GFN1-xTB (tight binding) run on ZnGa6SiN8 (P-42m) finished: C44 = 59.61 GPa
revPBE run on AuCoSe₂ (gold cobalt selenide) (R3m) finished: formation enthalpy = 0.08 eV per atom
DFT (PBEsol) run on manganese gallate (MnGa₂O₄) (Fd-3m) (remark: not the ground state) finished: electron effective mass m* = 0.17 m_0
DFT (LDA) run on Ba₂GeTe₃ (P-3m1), on the lattice of Pb2GeTe3 finished: calculated direct band gap = 0.470 eV
PET-OMAD-S (machine-learned potential) run on ScAl₂B₅P₈ (Cm) finished: formation enthalpy = -0.21 eV per atom
DFT (PBE) run on ordered Ga₀.₆Al₀.₄P (I-4m2), on the lattice of Ga3Al2As5 finished: min. optical phonon freq. at Γ (imag. as negative) = 76.87 cm⁻¹
RPBE run on Co-Ni-Cu-Zn compound Co₃NiCu₃Zn (P-6m2), at 6 GPa finished: magnetic moment = 0.61 μB per atom
MACE-MPA-0 (machine-learned potential) run on Ag-In compound AgIn (P-6m2), -1% biaxial strain in the (11-20) plane finished: cell volume per atom = 21.1 Å³ per atom
rev-vdW-DF2 run on NiSnI₆ (nickel tin iodide) (R3) finished: largest atomic spin magnetic moment = 1.167 μ_B
B3LYP run on Sc₂InBN₄ (P3m1) finished: calculated direct band gap = 2.337 eV
DFT (PBE) run on ordered ScTa₀.₅Nb₀.₅N₂ (P3m1), +1.2% biaxial strain in the (11-20) plane finished: unit-cell edge length a = 3.110 angstrom, c-axis length = 21.50 angstrom, ρ = 7.813 g/cm^3, nearest-neighbor distance averaged over all atoms = 2.213 angstrom, distance from scandium to the closest atom in its first coordination shell = 2.199 angstrom, maximum distance from Sc to its first-shell neighbors = 2.288 angstrom
DFT (r2SCAN) run on SnZr₂CGe₂ (I-4m2), -3% biaxial strain in the (001) plane finished: unit-cell edge length a = 3.906 angstrom, c-axis length = 18.33 angstrom, ρ = 5.445 g/cm^3, nearest-neighbor distance averaged over all atoms = 2.392 angstrom, distance from germanium to the closest atom in its first coordination shell = 2.601 angstrom, maximum distance from Ge to its first-shell neighbors = 2.718 angstrom
DFT (PBEsol) run on indium germanate (In₂Ge₂O₇) (Fd-3m), at 1.5 GPa finished: min. optical phonon freq. at Γ (imag. as negative) = 60.55 cm⁻¹, direction-averaged optical dielectric constant = 4.727, isotropically averaged refractive index n(λ → ∞) = 2.174, refractive index difference ne − no = 0.000
WC run on Ag5BiS4 (Cmc21) finished: calculated Eg = 0.49 eV
PET-MAD-S 1.6 (machine-learned potential) run on MoC (P3m1) finished: formation enthalpy = 0.20 eV per atom [measured: MoC (phase not stated): formation enthalpy = -8.368 kJ/mol (298 K)]
DFT (PBE) run on scandium niobate (ScNbO₄) (P-4m2), at 8 GPa finished: volume strain εV = -4.367 %